As measured, Se (trigonal, P3121) at ambient pressure has a highest zone-centre phonon of 237 cm⁻¹ (A1 Raman). According to rVV10, cyclohexaselenium (selenium) (at 8 GPa) (remark: without LO-TO splitting) has an ω_max(Γ) of 195 1/cm. According to r2SCAN meta-GGA, BaAg2SnS3Se (P1) has a mean atomic volume of 26.2 Å³ per atom. According to PET-OMat-S (machine-learned potential), TaCuGe (P63/mmc) has a lowest Γ-point phonon frequency excluding acoustic modes (imaginary reported as negative) of -31.92 1/cm. According to RPA@r²SCAN, NaAuTe (F-43m) (remark: doubtful: it includes the strain energy of another functional's geometry) has an E_f of -0.53 eV atom⁻¹. At the r2SCAN meta-GGA level, Zn3HgS4 (P-43m) shows a lattice thermal conductivity at 300 K, averaged over x, y and z of 4.336 W m⁻¹ K⁻¹ and an orientation-averaged phonon thermal conductivity at 300 K for isotopically pure material of 4.485 W m⁻¹ K⁻¹. According to DFT-LDA, MgScGe2 (P4/mmm) has a N(E) within ~0.2 eV of EF of 0.464 states/eV per atom. According to DFT (PBEsol), Li2AlBS4 (I-4) has a compression modulus of 58 GPa. At the B1WC level, AlPS2Se2 (P1) shows a theoretical bandgap energy of 2.77 eV.